Within r2SCAN, In substituting for Si (5-fold site) in LaPt2Si2 (Cmme) (1 in 12) (remark: doubtful: it includes the strain energy of another functional's geometry) is found to have a ΔE_sub of 0.61 eV.
Au on the Pt site (Au_Pt) in Rb₂PtCl₄ (#123) (1 in 4) was studied in PBEsol, where its ΔE_sub equals 0.68 eV.
Ga on the Al site (Ga_Al) in NaAlSi (#129) (1 in 8) was studied in r2SCAN, where its ΔE_sub equals 0.32 eV.
Within PBEsol, C substituting for N (site 4 of 6) in InAlN2 (Cm) (1 in 18) is found to have a ΔE_sub of 4.03 eV.
N on the O site (N_O) in AlOCl (#59) (1 in 8) was studied in LDA (remark: doubtful: it includes the strain energy of another functional's geometry), where its ΔE_sub equals 5.34 eV.
S on the O site (S_O) in Mn₃O₄ (#141) (1 in 16) was studied in PBE (remark: not the ground state), where its ΔE_sub equals 2.56 eV.
Within BLYP+D3(BJ), S on the N site (S_N) (site 1 of 2) in β-Si₃N₄ (1 in 24) (remark: doubtful: it includes the strain energy of another functional's geometry) is found to have a ΔE_sub of 5.85 eV.
Within vdW-DF-cx, Si on the Bi site (Si_Bi) in In₂GaP₂Bi (#156) (1 in 4) (remark: doubtful: it includes the strain energy of another functional's geometry) is found to have a ΔE_sub of -0.06 eV.
Within PBEsol, Si on the Ge site (Si_Ge) (site 6 of 6) in Ge₃C (#156) (1 in 24) is found to have a ΔE_sub of -0.13 eV.
Pb on the Zr site (Pb_Zr) in ZrTi₃N₄ (#221) (1 in 4) was studied in PET-OMat-S (machine-learned potential), where its ΔE_sub equals 8.76 eV.
Sb on the Nb site (Sb_Nb) in NbMoS₄ (#51) (1 in 4) was studied in PET-OMat-S (machine-learned potential) (remark: doubtful: it includes the strain energy of another functional's geometry), where its ΔE_sub equals 5.19 eV.
Fe on the Ga site (Fe_Ga) (site 1 of 3) in InGaN₂ (#8) (1 in 9) was studied in PBE (remark: doubtful), where its ΔE_sub equals 1.71 eV.